[r2SCAN] InGaZnO₄ (amorphous, quench rate = 270 K/ps), In atom (bonded to 5 O; 3.05 Å from the defect) at interstitial H (charge +1; as a hydroxyl; nearest metals In at 2.7 Å, Zn at 2.8 Å, In at 2.8 Å, In at 3.1 Å and In at 3.1 Å) (remark: such values missed their lab check, which had only other elements; a learned potential made the glass; includes a lasting rearrangement of the glass): quadrupole coupling C_Q of ¹¹⁵In = -260 MHz, field-gradient asymmetry η = 0.56